DFT results

Q: What does r²SCAN+rVV10 give for TaW2MoSe8 (space group Pmm2)?
A: The density of states within about 0.4 eV of the Fermi energy is 0.303 states/eV per atom.

Task: estimate the PBE result for TaC (space group P3m1) (at 2 GPa).
Answer: density of states within about 0.4 eV of the Fermi energy 0.393 states/eV per atom

Task: estimate the r²SCAN+rVV10 result for ordered W0.25Mo0.75Se0.25Te1.75 (space group Pm).
Answer: density of states within about 0.4 eV of the Fermi energy 0.299 states/eV per atom

Q: What does PBEsol give for Mo3TaS8 (space group P-6m2) (at the lattice parameters of Mo3VS8) (remark: doubtful)?
A: The density of states within about 0.4 eV of the Fermi energy is 0.174 states/eV per atom.

Task: estimate the PBE result for Li2Pt7Pd7 (space group Cm) ((010) in-plane biaxial strain of -1.6%).
Answer: density of states within about 0.4 eV of the Fermi energy 1.058 states/eV per atom, E_strained − E_unstrained 7.795 meV per atom and mean in-plane normal stress in the tension-positive convention -4.885 GPa

Task: estimate the optB88-vdW result for ZrPtS2Se2 (space group P-3m1) (sheared by +2.25% between the [1-100] and [11-20] axes).
Answer: density of states within about 0.4 eV of the Fermi energy 0.152 states/eV per atom

Q: What does PBEsol give for FeCoSn2 (space group P6/mmm)?
A: The density of states within about 0.4 eV of the Fermi energy is 0.887 states/eV per atom, the spin polarisation of the electronic states near the Fermi level is -12.27 % and the largest single-site spin moment (m_max) is 1.976 μB.

Q: What does LAK give for Mn3SnN (space group R-3m) (+1.5% biaxial strain in the (0001) plane)?
A: The density of states within about 0.4 eV of the Fermi energy is 0.379 states/eV per atom and the largest single-site spin moment (m_max) is 3.489 μB.
In experiments on unstrained Mn3SnN (T1 tetragonal (c/a > 1)), the ordered moment is 3.5 μB (for Mn, Mn(III) site, approximate, preliminary data, neutron diffraction).

Q: What does PBE give for Rh5PtB6 (space group R32) ((0001) in-plane biaxial strain of +1%)?
A: The density of states within about 0.4 eV of the Fermi energy is 0.239 states/eV per atom.

Q: What does PBE give for Ga4Al3N3As4 (space group R3m)?
A: The density of states within about 0.4 eV of the Fermi energy is 0.116 states/eV per atom.

Task: estimate the optB88-vdW result for ordered PtS0.75Se1.25 (space group P3m1) (P3m1 atomic arrangement with 25% mixed pairs).
Answer: density of states within about 0.4 eV of the Fermi energy 0.195 states/eV per atom

Task: estimate the PBE result for AuBi (space group P3m1) (on the lattice of AuIn).
Answer: density of states within about 0.4 eV of the Fermi energy 0.461 states/eV per atom